{"compound": "monoclinic Y2GeO5 (yttrium oxyorthogermanate)", "space_group": "#15", "method": "PBEsol", "effective mass of electrons [m0]": 0.46}